When an isolated Cu adatom on Cu(111) biaxially compressed by 3% is calculated with r2SCAN+rVV10 (remark: not checked against measurements), the lowest hopping diffusion barrier is 0.041 eV.